[PET-OMat-S (machine-learned potential)] MoWSi2Ge2 [Cmmm]: excess enthalpy over a mechanical mixture of Cmmm MoSiGe and Cmmm WSiGe = 0.453 meV atom⁻¹